First-principles data

r²SCAN predicts that ScZr4N4 (space group I4/m) has a density of states within about 0.4 eV of the Fermi energy of 0.357 states/eV per atom.

DFT-LDA predicts that a zinc atom occupying a palladium lattice site (next to 6 Ga and 3 U) in UPdGa intermetallic (space group P-62m, hexagonal) (doped with 11.1% zinc) has a density of states within about 0.4 eV of the Fermi energy of 2.018 states/eV per atom, a spin polarisation of the electronic states near the Fermi level of 66.30 %, a total spin magnetic moment of the cell of 19.51 μB and a maximum site-projected spin moment of 1.921 μB.

BEEF-vdW predicts that a neutral Al-on-Ru antisite in RuPtZnAl (space group F-43m) (32-atom cell) has a density of states within about 0.4 eV of the Fermi energy of 0.265 states/eV per atom.

r²SCAN gives Sc6 Se5 Si1 (space group C2/m, monoclinic) a density of states within about 0.4 eV of the Fermi energy of 0.454 states/eV per atom.

vdW-DF-cx gives a cadmium atom occupying an indium lattice site (next to 4 As) in Al1 As3 In4 N2 (space group Cm, monoclinic) (1-in-12 replacement) a density of states within about 0.4 eV of the Fermi energy of 0.146 states/eV per atom.

SCAN gives Y3Au2Al7 intermetallic (space group R-3m, rhombohedral) a density of states within about 0.4 eV of the Fermi energy of 0.354 states/eV per atom.

MS-B86bl predicts that a tungsten atom occupying a plutonium lattice site in PuZn2 intermetallic (space group Fd-3m, cubic) (1-in-8 replacement) has a density of states within about 0.4 eV of the Fermi energy of 1.585 states/eV per atom, a spin polarisation of the electronic states near the Fermi level of 61.92 %, a total spin magnetic moment of the cell of 38.51 μB and a maximum site-projected spin moment of 5.318 μB.

optB86b-vdW gives a neutral Ge vacancy in Mg2RhAl4Ge2 (space group C2/m) (36-atom cell) a density of states within about 0.4 eV of the Fermi energy of 0.275 states/eV per atom.

OFR2 predicts that ZrNb2VN4 (space group Pmm2) has a density of states within about 0.4 eV of the Fermi energy of 0.405 states/eV per atom.

SG4 predicts that Zr5Ga2C3 (zirconium gallium carbide) (space group C2/m, monoclinic) has a density of states within about 0.4 eV of the Fermi energy of 0.337 states/eV per atom.

r²SCAN predicts that neutral antisite aluminum on the platinum sublattice (next to 8 Pt and 4 Ta) in TaPt6Al intermetallic (space group P4/mmm, tetragonal) (supercell size: 32 atoms) has a density of states within about 0.4 eV of the Fermi energy of 0.439 states/eV per atom.

r2SCAN+SOC predicts that W substituting for Ge in Hf3Ge2 (space group P4/mbm) (1 in 12) has a density of states within about 0.4 eV of the Fermi energy of 0.588 states/eV per atom.

GGA-PBEsol predicts that HfFe6Sn6 (space group P6/mmm) (remark: not the ground state) has a density of states within about 0.4 eV of the Fermi energy of 0.851 states/eV per atom, a spin polarisation of the electronic states near the Fermi level of -28.04 % and a maximum site-projected spin moment of 2.167 μB.

HSE gives a neutral vacancy on the gold sublattice (site 2 of 7) in PdAu14In intermetallic (space group Amm2, orthorhombic) (supercell size: 32 atoms) a density of states within about 0.4 eV of the Fermi energy of 0.221 states/eV per atom.

GGA-PBEsol gives PdAu9Ag2 intermetallic (space group P4/mmm, tetragonal) a density of states within about 0.4 eV of the Fermi energy of 0.304 states/eV per atom.

GGA-PBEsol predicts that Ba2CaPt7B2 (barium calcium platinum boride) (space group C2/m, monoclinic) has a density of states within about 0.4 eV of the Fermi energy of 0.238 states/eV per atom.

r²SCAN gives ordered MgHf0.5Ti0.5P2 (space group P-1, triclinic) a density of states within about 0.4 eV of the Fermi energy of 0.204 states/eV per atom.

r²SCAN predicts that a cadmium atom occupying a calcium lattice site in Ca2Zn3 intermetallic (space group P4/mbm, tetragonal) (1-in-12 replacement) has a density of states within about 0.4 eV of the Fermi energy of 0.493 states/eV per atom.

r²SCAN predicts that a neutral vacancy on the titanium sublattice (6-fold site) in Ti3AlN2 MAX phase (supercell size: 48 atoms) has a density of states within about 0.4 eV of the Fermi energy of 0.434 states/eV per atom.

HSE predicts that La3Ga3Al8 intermetallic (space group Immm, orthorhombic) has a density of states within about 0.4 eV of the Fermi energy of 0.276 states/eV per atom.

GGA-PBEsol gives a neutral vacancy on the manganese sublattice in LaPdMnGe2 (lanthanum palladium manganese germanide) (space group I-4m2, tetragonal) (supercell size: 25 atoms) a density of states within about 0.4 eV of the Fermi energy of 0.579 states/eV per atom, a spin polarisation of the electronic states near the Fermi level of 8.91 %, a total spin magnetic moment of the cell of 14.04 μB and a maximum site-projected spin moment of 3.305 μB.

HSE predicts that a neutral vacancy on the tin sublattice in Zr3Nb2Sn3 intermetallic (space group P63/mcm, hexagonal) (supercell size: 32 atoms) has a density of states within about 0.4 eV of the Fermi energy of 0.520 states/eV per atom.

TM gives WPt12Cu3 intermetallic (space group P4/mmm, tetragonal) a density of states within about 0.4 eV of the Fermi energy of 0.829 states/eV per atom.

r2SCAN+SOC predicts that a gallium atom occupying a tin lattice site in Zr5SnGe2 (zirconium tin germanide) (space group Fmmm, orthorhombic) (1-in-4 replacement) has a density of states within about 0.4 eV of the Fermi energy of 0.907 states/eV per atom.